According to N12, Sc2SbAsSe6 (Pm, No. 6) (remark: doubtful: it includes the strain energy of another functional's geometry) has a mixing energy relative to ScAsSe3 and ScSbSe3 in the P21/m structure of 4.703 meV atom⁻¹.